* HfCl4 adsorbate on a clean In0.5Ga0.5As(110) substrate, not dissociated, surface concentration 0.69E14 cm-2: HSE06-D3//r2SCAN+rVV10 (remark: the same calculation in r2SCAN+rVV10 missed its lab check; the alloy is an ordered stand-in) adsorption energy (negative if bound) -1.56 eV
* PH3/Rh(111): optB88-vdW//rev-vdW-DF2 (remark: the same calculation in rev-vdW-DF2 missed its lab check) adsorption energy (negative if bound) -1.70 eV
* atomic O adsorbed on TiN(111), with a full layer of O in the places of the next N, and H on one O in three, surface coverage 1.08 /nm²: RPA@PBEsol//r2SCAN+rVV10 (remark: not checked against measurements; an idealized termination; a bond of the surface opens) adsorption energy (negative if bound) -5.38 eV
* adsorbed H2O2 on bare Cu(111), not dissociated, surface concentration 1.14E14 cm-2: RPBE (remark: the same calculation in r2SCAN+rVV10 missed its lab check; at best metastable, as a reacted form is lower in r2SCAN+rVV10) adsorption energy (negative if bound) -0.04 eV
* N2H4 adsorbate on a clean Cu2O(111) substrate, not dissociated, surface concentration 0.81E14 cm-2: RPBE-D3//r2SCAN+rVV10 adsorption energy (negative if bound) -1.80 eV
* GaCl3 on amorphous SiO2 with 4.1 OH/nm², not dissociated, surface concentration 0.69E14 cm-2: rev-vdW-DF2//r2SCAN+rVV10 (remark: the same calculation in r2SCAN+rVV10 missed its lab check; one small patch, and a learned potential made the glass; counts from the monomer, though the vapour can be largely dimers; the surface is metastable, as it has a lower form) adsorption energy (negative if bound) -1.14 eV
* MoOCl adsorbed on the Si-terminated (10-11) surface of hexagonal MoSi2: RPBE//rev-vdW-DF2 (remark: the same calculation in rev-vdW-DF2 missed its lab check) adsorption energy (negative if bound) -3.91 eV, formation energy (against Mo(s), HCl(g), H2O(g) and H2(g)) -1.17 eV
* TaCl5 adsorbed on Si0.5Ge0.5(100) with OH on the Si and H on the Ge of each dimer, on alternate sides of the row, not dissociated, surface concentration 0.82E14 cm-2: HSE06-D3//r2SCAN+rVV10 (remark: not checked against measurements; one random arrangement of the alloy) adsorption energy (negative if bound) -1.53 eV
* AlMe3 adsorbed on fluorinated monoclinic HfO2(001), with 7.6 bridging F per nm², not dissociated, surface concentration 0.95E14 cm-2: RPBE-D3//r2SCAN+rVV10 (remark: not checked against measurements; one of several forms of this termination; counts from the monomer, though the vapour can be largely dimers; the surface is metastable, as it has a lower form) adsorption energy (negative if bound) -1.27 eV
* SiCl4 on hydroxylated rutile SnO2(110) (4.7 terminal OH, 4.7 bridging OH per nm²), not dissociated, surface concentration 0.78E14 cm-2: HSE06-D3//r2SCAN+rVV10 (remark: not checked against measurements; depends on the slab's thickness) adsorption energy (negative if bound) -0.56 eV
* atomic F adsorbed on Ge(100)-(2×1), with one SH and one H on each dimer, and every SH on the same side of the row, coverage 0.78 per nm²: RPBE-D3//r2SCAN+rVV10 (remark: not checked against measurements; a bond of the surface opens) adsorption energy (negative if bound) -3.34 eV, adsorption energy (against half a free F2 molecule) -2.36 eV
* F(ads) on H-precovered Ru(0001) (fcc-site H, θ_H = 1 ML), surface coverage 0.99 /nm²: rev-vdW-DF2 (remark: not checked against measurements; at best metastable, as a reacted form is lower in r2SCAN+rVV10) adsorption energy (negative if bound) -3.09 eV, adsorption energy (against half a free F2 molecule) -1.91 eV
* atomic O adsorbed on bare 4H-SiC(11-20), surface coverage 0.93 /nm²: r2SCAN+rVV10 (remark: this method missed its lab check; a bond of the surface opens) adsorption energy (negative if bound) -5.52 eV, adsorption energy (against half a free O2 molecule) -2.69 eV
* SiH3N(C(CH3)(NCH3))(CH3) adsorbed on Si-terminated IrSi(011) (axes b < a < c): r2SCAN+rVV10//rev-vdW-DF2 (remark: the same calculation in rev-vdW-DF2 missed its lab check; some starts fell apart, so it may be short-lived) adsorption energy (negative if bound) -2.03 eV, formation energy (against CH4(g), NH3(g), SiH4(g) and H2(g)) 2.85 eV
* atomic H adsorbed on chlorinated rutile TiO2(110), with 2.6 terminal Cl and 2.6 bridging Cl per nm², surface coverage 0.87 /nm²: r2SCAN+rVV10 (remark: not checked against measurements; a self-trapped state could be lower; the gap nearly closes, so it's sensitive to the cell and method; depends on the slab's thickness) adsorption energy (negative if bound) -2.81 eV, adsorption energy (against half a free H2 molecule) -0.47 eV
* CO adsorbed on the fluorinated m-ZrO2(-111) surface with a surface F density of 18.0 nm⁻², not dissociated, surface concentration 0.75E14 cm-2: ωB97M-V//r2SCAN+rVV10 (remark: not checked against measurements; the surface is metastable, as it has a lower form) adsorption energy (negative if bound) -0.37 eV
* SiClI3 adsorbed on Si-terminated Mo5Si3(110): rev-vdW-DF2 (remark: this method missed its lab check; some starts fell apart, so it may be short-lived) adsorption energy (negative if bound) -2.52 eV, formation energy (against HCl(g), SiH4(g), HI(g) and H2(g)) -5.27 eV
* BCl3 on AlN(0001) with 75% of top Al sites capped by NH2 and 25% by NH3, not dissociated, surface concentration 1.00E14 cm-2: r2SCAN+rVV10 (remark: not checked against measurements; the slab has an unscreened polarization field) adsorption energy (negative if bound) -0.92 eV
* HCOOH adsorbed on Mo(110) precovered with 5.3 Br per nm², 1.12 nm² cell: RPBE//rev-vdW-DF2 (remark: the same calculation in rev-vdW-DF2 missed its lab check on clean surfaces; the layer rearranges into a higher form than its reference, and a lower one may exist) adsorption energy (negative if bound) 0.17 eV, change in adsorption energy from the clean surface (positive if weaker) 0.84 eV
* tricarbonyl(1,3-cyclohexadiene)ruthenium adsorbed on hydroxylated α-Al2O3(0001), with 15.3 bridging OH per nm², coverage 0.73 per nm², intact: rev-vdW-DF2//r2SCAN+rVV10 (remark: not checked against measurements) adsorption energy (negative if bound) -0.64 eV
* SiH3Br adsorbed on Si-terminated C54-TiSi2(111) precovered with 17.6 Si per nm², 1.36 nm² cell: RPBE//rev-vdW-DF2 (remark: the same calculation in rev-vdW-DF2 missed its lab check on clean surfaces; the surface itself rearranges; the layer rearranges into a lower form than its reference; the layer has a lower arrangement that the search missed; the search may have missed a lower arrangement of the layer) adsorption energy (negative if bound) 0.22 eV
* PH3 adsorbed on Al-terminated θ-CuAl2(001): RPBE//rev-vdW-DF2 (remark: the same calculation in rev-vdW-DF2 missed its lab check) adsorption energy (negative if bound) -0.17 eV
* Cl atom adsorbed on the Si-terminated NbSi2(10-12) surface: optB88-vdW//rev-vdW-DF2 (remark: the same calculation in rev-vdW-DF2 missed its lab check) adsorption energy (negative if bound) -3.67 eV, formation energy (against HCl(g) and H2(g)) -1.47 eV
* C2H4 adsorbed on bare RuAl(110), coverage 1.00 per nm², intact: vdW-DF2 (remark: the same calculation in r2SCAN+rVV10 missed its lab check) adsorption energy (negative if bound) -0.67 eV